DFT results

HSE06 ΔSCF run on GaN/SiO2 heterostructure formed on the polar surfaces of GaN, Ga atom (bonded to 2 N at 1.95 to 1.98 Å and 1 Si at 2.44 Å; 2.3 Å from the defect's centre; 0.3 Å into the GaN from the interface at the Ga face (0001) of GaN) at an N vacancy (charge +1; 1.3 Å into the GaN from the interface at the Ga face (0001) of GaN) in a stack (remark: atoms' shifts narrowly missed their lab check; one small model of the interface; atoms move off their sites) finished: Ga 2p binding energy minus its average over interior sites of the GaN without the defect = 0.86 eV
HSE06 ΔSCF on r2SCAN geometries run on amorphous ternary oxide containing indium and gallium in a mole ratio of 1 to 5, Ga atom (with a share of the trapped electrons; neighbours O at 1.90, 1.92 and 1.98 Å; nearest metal Ga at 2.54 Å; 2.54 Å from the defect) at interstitial H (charge -1; as a hydroxyl; nearest metals Ga at 2.4 Å, Ga at 2.5 Å, Ga at 2.5 Å, Ga at 2.7 Å and Ga at 2.8 Å) (remark: not checked against measurements; a learned potential made the glass; metals trap two of the electrons, and in HSE06 such forms are almost never as stable as charge +1; without the cell's charged background, about 0.2 eV higher per unit of positive charge) finished: ΔBE(Ga 2p) relative to the Ga mean in the defect-free film = -0.41 eV
r2SCAN ΔSCF run on amorphous ternary oxide containing gallium and zinc in a mole ratio of 1 to 1, nearest metal to an H on metal at an O vacancy holding two H (charge +2) (remark: not checked against measurements; a learned potential made the glass; without the cell's charged background, about 0.2 eV higher per unit of positive charge; some sites include a lasting rearrangement of the glass) finished: Ga 2p ⟨ΔEb⟩ over 7 Ga sites (zero at the mean Ga binding energy of the film without defects) = 0.42 eV, Ga 2p BE shift vs. the defect-free film's Ga mean (lowest of 7 Ga sites) = 0.07 eV, Ga 2p chemical shift with respect to the average Ga 2p binding energy in the defect-free film, highest of 7 sites where that atom is gallium = 0.63 eV
r2SCAN ΔSCF run on Ga2O3 (amorphous), Ga atom (neighbours O at 1.89, 1.92, 1.93 and 2.17 Å; H at 1.59 Å; nearest metal Ga at 2.93 Å; 1.59 Å from the defect) at an O vacancy holding one H (charge -1; as H on metal; the missing O was bonded to 3 Ga; nearest metals Ga at 1.4 Å, Ga at 1.5 Å, Ga at 2.6 Å, Ga at 2.8 Å and Ga at 3.4 Å) (remark: not checked against measurements; a learned potential made the glass; the structure isn't a minimum in HSE06; metals trap two of the electrons; without the cell's charged background, about 0.2 eV higher per unit of positive charge) finished: ΔBE(Ga 2p) relative to the Ga mean in the defect-free film = -0.25 eV
HSE06 ΔSCF on r2SCAN geometries run on amorphous ternary oxide containing indium and gallium in a mole ratio of 1 to 2, Ga atom (with a share of the trapped electrons; neighbours O at 1.84, 1.90 and 1.93 Å; nearest metal Ga at 2.64 Å; 1.62 Å from the defect) at an O vacancy (charge 0; the missing O was bonded to 1 In and 3 Ga; nearest metals Ga at 1.6 Å, Ga at 1.7 Å, Ga at 2.3 Å, In at 2.7 Å and Ga at 3.2 Å) (remark: not checked against measurements; a learned potential made the glass) finished: ΔBE(Ga 2p) relative to the Ga mean in the defect-free film = -0.79 eV
r2SCAN ΔSCF run on amorphous In-Ga-Zn oxide (In:Ga:Zn = 1:4:1), Ga atom (neighbours O at 1.85, 1.87, 1.90 and 1.90 Å; nearest metal Ga at 3.08 Å), defect-free, quenched sample 5 (remark: not checked against measurements; a learned potential made the glass) finished: ΔBE(Ga 2p) relative to the Ga mean in the defect-free film = 0.28 eV
LAK ΔSCF on r2SCAN geometries run on amorphous InGaZnO4 of low density (4.75 g/cm³), Ga atom (with a share of the trapped electrons; neighbours O at 1.82, 1.86 and 1.91 Å; nearest metal In at 2.63 Å; 1.71 Å from the defect) at an O vacancy (charge 0; the missing O was bonded to 2 In and 1 Ga; nearest metals In at 1.5 Å, Ga at 1.7 Å, Zn at 2.5 Å, In at 2.7 Å and Ga at 3.0 Å) (remark: not checked against measurements; a learned potential made the glass; includes a lasting rearrangement of the glass) finished: ΔBE(Ga 2p) relative to the Ga mean in the defect-free film = -0.29 eV
r2SCAN ΔSCF run on amorphous mixed oxide of indium, gallium and zinc in the atomic proportions 3:2:1, Ga atom (neighbours O at 1.81, 1.85 and 1.93 Å; H at 1.66 Å; nearest metal In at 3.16 Å; 1.66 Å from the defect) at an O vacancy holding one H (charge +1; as H on metal; the missing O was bonded to 2 In, 1 Ga and 1 Zn; nearest metals Ga at 1.9 Å, Zn at 2.1 Å, In at 2.3 Å, In at 2.7 Å and In at 3.2 Å) (remark: not checked against measurements; a learned potential made the glass; without the cell's charged background, about 0.2 eV higher per unit of positive charge) finished: ΔBE(Ga 2p) relative to the Ga mean in the defect-free film = 0.21 eV